Calculated properties

Compound, Case, Theory, off-centre shift of iodine relative to the lattice site [Å]
beta-SiC, "substitutional I on the C site (I(C)), in the q = +3 charge state", r2SCAN meta-GGA, 0.00